Calculated properties

Zr₄PtSi₄ (C2/m, no. 12); HSE12s; calculated energy band gap: 0.00 eV